Calculated properties

When the reaction GeH4(g) + Cl* → H* + GeH3Cl(g) (exchange with a surface group; the two bonds swap partners) at a surface Si atom on Si(001)-(2×1)-Cl surface with the in-plane lattice strained +3.0% from its unstrained value (2.51 nm² cell) is calculated with HSE06-D3(BJ)//r2SCAN+rVV10 (remark: not checked against measurements), the activation barrier (from the adsorbed state) is 1.46 eV, the transition-state energy (relative to the separated reactants) is 1.29 eV, the reverse barrier (from the adsorbed products) is 1.27 eV and the overall barrier (largest rise from any state to a later one, desorption included) is 1.46 eV. We ran rev-vdW-DF2//r2SCAN+rVV10 on the reaction C2H2N3* + H* → triazole at a full inhibitor layer of 1,2,4-triazole (bound by triazole + OH* → C2H2N3* + H2O; 3.4 per nm²) on amorphous SiO2 surface with an OH density of 4.1 nm⁻² (1.45 nm² cell) (remark: r2SCAN+rVV10 missed its lab check on layers' densities and losses; a lower path may exist; one patch of a glass that a learned potential made; the products lie above the transition state; the slab has a lower form) and found that its activation barrier is 0.91 eV.